DFT results

Ir (space group Fm-3m), Ti on Ir's site | RPBE + defect scattering theory (remark: spin-orbit coupling would change it) | specific residual resistivity (dilute limit): 2.82 μΩ cm per at.%
amorphous In-Zn oxide (In:Zn = 1:5), Zn atom (neighbours O at 1.93, 1.98, 2.01 and 2.11 Å; H at 1.67 Å; nearest metal In at 2.95 Å; 1.67 Å from the defect) at interstitial H (charge 0; as H on metal; nearest metals Zn at 1.7 Å, Zn at 1.7 Å, Zn at 2.4 Å, Zn at 2.5 Å and Zn at 2.9 Å) | LAK on r²SCAN geometries (remark: a learned potential made the glass; the structure isn't a minimum in HSE06; the isotropic part lacks core polarization; this form is never the stable one in HSE06) | a_iso(⁶⁷Zn): -44.8 MHz | smallest-magnitude principal value of the ⁶⁷Zn hyperfine tensor: -24.2 MHz | ⁶⁷Zn HFC tensor principal value of intermediate magnitude: -48.7 MHz | principal ⁶⁷Zn hyperfine coupling constant of largest magnitude: -61.4 MHz